DFT results

With SevenNet-0 (machine-learned potential), we obtain for Sc<sub>2</sub>H<sub>2</sub>O<sub>2</sub>SeS in #6 a Voigt–Reuss–Hill shear modulus of 17.70 GPa, a Hill Young's modulus E<sub>H</sub> of 48.23 GPa, a VRH Poisson's ratio of 0.363, a longitudinal wave speed c<sub>L</sub> in a polycrystal of 5.173 km s⁻¹, an isotropic aggregate V<sub>S</sub> of 2.400 km s⁻¹ and a Debye temperature Θ<sub>D</sub> from the average sound velocity of 320.2 K.